Na2ThF6 (P-31m), neutral Na vacancy, 27-atom cell by LDA → net spin moment of the cell 0.999 μB, largest spin moment on one atom 0.064 μB
LaSb5O12 (R-3m) by HISS → calculated widest gap near the Fermi level 5.362 eV, calculated gap between filled and empty levels 5.362 eV
Sr2Cu6As5 (I4/mmm), (101) surface, 12.4 Å film by r2SCAN+rVV10+SOC (remark: doubtful: the cells may differ in a second way, such as a distortion that only some of them made, so their differences needn't come from the stated change) → work function 4.3 eV
In5AsSb4 (Cm) by r²SCAN → lattice constant a 7.911 Å, lattice constant b 22.89 Å, lattice constant c 4.583 Å
MnCuSrSe3 (Cmcm), neutral Se-site vacancy (VSe) (3-fold site), 36-atom supercell by HSEsol → net spin moment of the cell 26.02 μB, largest spin moment on one atom 4.500 μB
Al4ScLa3O12 (Im-3m) by r²SCAN (remark: doubtful: the cell and its end members may not have kept one structure) → energy of mixing from LaAlO3 and ScAlO3 in the Pm-3m structure 13.18 meV/atom
Ga7CuBa2 (Cmm2), In at the Ga position (InGa) (site 2 of 5), 1/21 substitution by r²SCAN → lattice constant a 6.371 Å, lattice constant b 6.386 Å, lattice constant c 10.89 Å, mean distance from the doped site to its 5 nearest neighbours 2.818 Å, change in volume per atom 1.520 %
Cr3Si (trichromium silicide) (Pm-3n), Ta at the Cr position (TaCr), 1/24 substitution by SOGGA → density of states within about 0.4 eV of the Fermi level 0.679 states/eV per atom
Cd2ZnHgSe2Te2 (Cm) by MACE-MPA-0+D3(BJ) (machine-learned potential) → volume 30 Å³/atom
Sc4H11F (Cm), neutral H-site vacancy (VH) (site 7 of 11), 32-atom supercell by HSE06 (remark: doubtful: a label or description may not fit the structure that was computed) → calculated widest gap near the Fermi level 0.685 eV
Pb4SSe2Te (P2/m), Sb at the Te position (SbTe), 1/4 substitution by HSE06 (remark: doubtful: it includes the strain energy of another functional's geometry) → substitution energy 1.6 eV
Al3Ir2Mn (P4/mmm), (101) facet, film thickness 11.2 Å by r²SCAN → work function 4.4 eV